Calculated properties

tetragonal AsMnNi2 (P4/mmm, No. 123) / GGA-PBEsol / formation energy: -0.2 eV/atom
trigonal In6PtRh2 (P-3m1, No. 164) / SevenNet-0 (machine-learned potential) / formation energy: -0.3 eV/atom
Ba2Sc2O5 (P4/mmm) / r²SCAN / formation energy: -3.4 eV/atom
trigonal AlCo3Mn2 (P-3m1, No. 164) / SOGGA / formation energy: -0.2 eV/atom
monoclinic CuLi7 (C2/m, No. 12) / GGA-PBEsol / formation energy: 0.0 eV/atom
rhombohedral Al2As3Ga5Sb4 (R3m, No. 160) / PET-OMAD-S (machine-learned potential) / formation energy: -0.2 eV/atom
tetragonal AgCo4IrTi2 (P4/mmm, No. 123) / r²SCAN+rVV10 (remark: doubtful: it includes the strain energy of another functional's geometry) / formation energy: -0.1 eV/atom
monoclinic FeO4V (C2/m, No. 12) / GGA-PBEsol (remark: not the ground state; doubtful) / formation energy: -1.9 eV/atom [experimental value: FeO4V (P-1): formation enthalpy = -277.72 kcal/mol (298 K)]
HgIn4Sb4S (R3m) / SOGGA / formation energy: 0.0 eV/atom
rhombohedral CoMn3Sn2V2 (R3m, No. 160) / MACE-MPA-0 (machine-learned potential) / formation energy: 0.0 eV/atom
trigonal Cl6CuNiRb2 (P-3m1, No. 164) / TM (remark: doubtful: it includes the strain energy of another functional's geometry) / formation energy: -1.3 eV/atom
trigonal Pt3Se10SnTi (P3m1, No. 156) / r²SCAN+rVV10 / formation energy: -0.6 eV/atom
hexagonal PbPt2Si2 (P6_3/mmc, No. 194) / r²SCAN+SOC / formation energy: -0.4 eV/atom
tetragonal GaNiPt2 (P4/mmm, No. 123) / PET-OMat-S (machine-learned potential) / formation energy: -0.4 eV/atom
tetragonal GeNi (I4/mmm, No. 139) / RPA@r²SCAN / formation energy: -0.1 eV/atom
BaCa2NP (P4/mmm) / GGA-PBEsol / formation energy: -0.9 eV/atom
tetragonal CaGeHg (P4/nmm, No. 129) / HSE (remark: doubtful: it includes the strain energy of another functional's geometry) / formation energy: -0.4 eV/atom
orthorhombic La4N4PdZn (Cmmm, No. 65) / GGA-PBEsol / formation energy: -1.2 eV/atom
triclinic C4H24Cl2N8NiO8S4 (P-1, No. 2) / HSE (remark: doubtful: it includes the strain energy of another functional's geometry) / formation energy: -0.5 eV/atom
tetragonal As2Na2OSc2 (I4/mmm, No. 139) / LDA (remark: doubtful: it includes the strain energy of another functional's geometry) / formation energy: -1.7 eV/atom
Hf4TiTa (Amm2) / r²SCAN / formation energy: 0.2 eV/atom
tetragonal PdPtSi2 (P4mm, No. 99) / r²SCAN / formation energy: -0.5 eV/atom
orthorhombic Ca2Ga3Pd (Fmmm, No. 69) / GGA-PBEsol / formation energy: -0.6 eV/atom
trigonal Co7Ni2Pt (P3m1, No. 156) / GGA-PBEsol / formation energy: 0.0 eV/atom
Mg2CdPbSeTe3 (Pm) / rSCAN (remark: doubtful: it includes the strain energy of another functional's geometry) / formation energy: -0.8 eV/atom
hexagonal Au2MgY (P6_3/mmc, No. 194) / r²SCAN / formation energy: -0.8 eV/atom
trigonal At2Ba (P-3m1, No. 164) / rev-vdW-DF2 / formation energy: -1.7 eV/atom
V3Mn4Si (R-3m) / MS-PBEl (remark: doubtful: it includes the strain energy of another functional's geometry) / formation energy: -0.4 eV/atom
tetragonal Pd5SY (P4/mmm, No. 123) / MACE-MPA-0 (machine-learned potential) / formation energy: -0.6 eV/atom
rhombohedral Al3As7B2In2 (R3m, No. 160) / r²SCAN / formation energy: -0.2 eV/atom
tetragonal BaGa6Ru (P4/mmm, No. 123) / GGA-PBEsol / formation energy: -0.3 eV/atom
trigonal BrCoTe (P3m1, No. 156) / PET-OMat-S (machine-learned potential) (remark: doubtful: it includes the strain energy of another functional's geometry) / formation energy: -0.3 eV/atom